PBE0-D3(BJ)//ωB97X-D3(BJ) predicts that the exit-channel complex of the protolysis Rh(CH₂CHCH₂)₃(g) + CH₃SH(g) → Rh(CH₂CHCH₂)₂(CH₃S)(g) + CH₃CHCH₂(g) (singlet state) (remark: not checked against measurements) has an enthalpy relative to the separated reactants at 298 K of -65.4 kJ/mol.
r²SCAN predicts that B on Ga's site next to B on Ga's site in wurtzite GaN [P63mc] (charge +1, C1 symmetry, atom: the defect's B with the shorter distance to its nearest N, with 3 N as neighbours) (remark: further local modes may be missing) has an on-site force constant along the stiffest axis (all other atoms fixed) of 27.1 eV/Å², an on-site force constant along the intermediate principal axis (all other atoms fixed) of 26.3 eV/Å² and a minimum principal value of the onsite force-constant tensor Φ_ii (all other atoms clamped) of 17.0 eV/Å².
r2SCAN with semicore states predicts that a Zn atom (bonded to 4 O at 1.92 to 2.08 Å) in amorphous In-Ga-Zn oxide (In:Ga:Zn = 2:3:1) (defect-free, quenched sample 8) (remark: such values missed their lab check; a learned potential made the glass) has a ⁶⁷Zn C_Q of 14.2 MHz.
ωB97M-V//r2SCAN+rVV10 gives the reaction Ga* + NMe3(g) → Ga(NMe3)* at a top Ga atom (originally bonded to 5 F) on fivefold site of GaF₃(011̄2) (periodic surface cell, 2.01 nm² in area) (remark: not checked against measurements) a ligand uptake energy (negative = exothermic) of -2.07 eV.
r2SCAN with semicore states gives a Zn atom (bonded to 4 O at 1.92 to 2.09 Å) in amorphous In-Ga-Zn oxide (In:Ga:Zn = 2:1:3) (defect-free, quenched sample 7) (remark: such values missed their lab check; a learned potential made the glass) a ⁶⁷Zn C_Q of 39.4 MHz.
HISS predicts that V_O near the a-La₂O₃/a-SiO₂ interface (site with 2 La and 1 Si neighbors in amorphous SiO₂, 0.1 Å away from interface 2) (remark: one site in one model; a nearby site is lower; a lower state of another sort isn't counted; includes a wider rearrangement of the stack; not converged with the cell's size; the same calculation in HSE06 missed its lab check) has a U_eff (q = +1) of -1.04 eV.
HSE06 on r2SCAN geometries gives F-43m GaSb with [Ge_Ga] = 1.1×10²¹ cm⁻³ (6.25% of Ga sites) (neutral dopants in a periodic supercell, lattice constants fixed at the undoped r2SCAN+rVV10 values, without SOC) (remark: not checked against measurements; the sampled k-points may miss some valleys) an E_F − E_C (undoped host with the same number of electrons in jellium) of 0.612 eV.
r2SCAN+rVV10 gives the reaction O-SnCl3* + NH3 → O-SnCl2(NH2)* + HCl (co-reactant's ligand exchange; following O-H* + SnCl4 → O-SnCl3* + HCl; the grafted Sn is bonded to one O of the surface) on α-cristobalite SiO₂(101) at a hydroxyl coverage of 4.9 nm⁻² (one OH per silanol Si) (simulation box cross-sectional area: 1.63 nm2) (remark: not checked against measurements) a pre-reaction adsorption energy (negative = energetically favorable) of -1.34 eV, a final-state energy with the by-product desorbed, referenced to the isolated reactants of 0.56 eV, a final-state energy with the by-product desorbed, referenced to the isolated reactants (best site found) of 0.45 eV, an energy of reaction with all products still adsorbed, relative to the isolated reactants of 0.04 eV and a desorption energy E_des of the gaseous product of 0.52 eV.
G0W0@ωB97X-D3(BJ)//ωB97X-D3(BJ) predicts that gaseous Mo(C2H4) (name: (ethylene)molybdenum) (remark: not checked against measurements) has a binding energy of the occupied level numbered 1 from the HOMO, degenerate sets counted once of 7.0 eV, a binding energy of the occupied level numbered 2 from the HOMO, degenerate sets counted once of 7.2 eV, a binding energy of the occupied level numbered 3 from the HOMO, degenerate sets counted once of 7.6 eV, a binding energy of the occupied level numbered 4 from the HOMO, degenerate sets counted once of 8.2 eV, a binding energy of the occupied level numbered 5 from the HOMO, degenerate sets counted once of 9.6 eV and a binding energy of the occupied level numbered 6 from the HOMO, degenerate sets counted once of 12.1 eV.
r²SCAN predicts that a Zn atom (bonded to 4 O; 3.98 Å from the defect) at an O vacancy holding one H (charge +1; as H on metal; the missing O was bonded to 2 In and 1 Ga; nearest metals In at 2.0 Å, Ga at 2.0 Å, In at 2.1 Å, Ga at 3.2 Å and Zn at 3.6 Å) in amorphous mixed oxide of indium, gallium and zinc in the atomic proportions 2:1:2 (remark: such values missed their lab check; a learned potential made the glass; includes a lasting rearrangement of the glass) has a ⁶⁷Zn C_Q of 28.0 MHz and an asymmetry η_Q of the quadrupole coupling tensor of 0.49.
r2SCAN on HSE06 geometries predicts that Sc_Zr–Ta_Zr in baddeleyite (zirconium dioxide) (charge -1, spin 1/2, about C1 symmetry, nucleus: O with 1 Ta at 2.17 Å and 3 Zr at 2.17 to 2.28 Å, 2.17 Å from the atom with the most spin) has a quadrupolar coupling constant χ of oxygen-17 of -1.00 MHz and a net spin within the atom's Voronoi cell of 0.032 electrons.
a mean-field microkinetic model on optB88-vdW//rev-vdW-DF2 (worse than guessing on published processes) predicts that thermal ALD of NiAl on Al/Ni-terminated NiAl(110) from Ni(iPr-amd)2, then AlH(CH3)2 (doses: 10 Pa for 2 s then 100 Pa for 10 s, with 5 s purges, iPr-amd: N,N'-diisopropylacetamidinate) (remark: this model missed its lab check; the precursor already loosens a ligand as it lands; the model has no sink for the precursor's carbon, so any that stays limits growth; saturation is unsure, as dense layers rebuild the surface; the cycles deposit an excess of the co-reactant's metal, with solid C favoured; the co-reactant alone keeps depositing its own metal) has a net Al gain per ALD cycle at a substrate temperature of 300 °C of 21 atoms/nm², a net Ni gain per ALD cycle at a substrate temperature of 300 °C of 0.017 atoms/nm², a net Al gain per ALD cycle at a substrate temperature of 400 °C of 1200 atoms/nm² and a net Ni gain per ALD cycle at a substrate temperature of 400 °C of 0.00 atoms/nm².